According to r²SCAN+rVV10, Y,Gd-codoped m-Hf0.5Zr0.5O2 (P21/c), 6.25% Y and 6.25% Gd per cation site, compensating V_O on 3.12% of O sites (fully relaxed, single Hf14Zr14Y2Gd2O62 SQS) (remark: not checked against measurements) has a Hill bulk modulus of 185 GPa and a Hill shear modulus of 89 GPa.
According to r2SCAN, Hf0.5Zr0.5O2 in the polar orthorhombic Pca2_1 structure with Y replacing 6.25% of the cations and O vacancies on 1.56% (compensating) and 1.56% (uncompensated) of the O sites (fully relaxed, single Hf15Zr15Y2O62 SQS) (remark: not checked against measurements) has a Hill bulk modulus of 204 GPa and a Hill shear modulus of 100 GPa.
At the HSE06 level, polar orthorhombic (Pca21) ZrO2 with Al on 18.8% of the cation sites and compensating vacancies on 4.69% of the O sites (stress-free, one quasi-random Zr26Al6O61 cell) (remark: not checked against measurements; the polar phase is strongly distorted) shows a Hill bulk modulus of 175 GPa and a Hill shear modulus of 70 GPa.
According to HSE06, ZrO2:(La,Mo) in the polar Pca2₁ phase, on 6.25% and 3.12% of cation sites respectively (fully relaxed, single Zr29La2MoO64 SQS) (remark: not checked against measurements) has a Hill bulk modulus of 178 GPa and a Hill shear modulus of 89 GPa.
According to r²SCAN+rVV10, polar orthorhombic (Pca21) HfO2 with Si on 6.25% of the cation sites (stress-free, one quasi-random Hf30Si2O64 cell) (remark: not checked against measurements; uncertain, as one strain is very soft) has a Hill bulk modulus of 196 GPa and a Hill shear modulus of 93 GPa.
According to HSE06, erbium-doped Hf0.5Zr0.5O2 in the polar Pca2_1 phase, Er on 18.8% of cation sites with compensating V_O on 4.69% of O sites (fully relaxed, single Hf13Zr13Er6O61 SQS) (remark: not checked against measurements; the polar phase is strongly distorted; a more distorted form of the stress-free polar phase is lower) has a Hill bulk modulus of 197 GPa and a Hill shear modulus of 88 GPa.
According to PBEsol, erbium-doped HfO2 in the polar Pca2_1 phase, Er on 18.8% of cation sites with compensating V_O on 4.69% of O sites (fully relaxed, single Hf26Er6O61 SQS) (remark: not checked against measurements; the polar phase is strongly distorted) has a Hill bulk modulus of 200 GPa and a Hill shear modulus of 85 GPa.
According to HSE06, polar orthorhombic (Pca21) Hf0.5Zr0.5O2 with Gd on 18.8% of the cation sites and compensating vacancies on 4.69% of the O sites (stress-free, one quasi-random Hf13Zr13Gd6O61 cell) (remark: not checked against measurements; the polar phase is strongly distorted; a more distorted form of the stress-free polar phase is lower) has a Hill bulk modulus of 193 GPa and a Hill shear modulus of 83 GPa.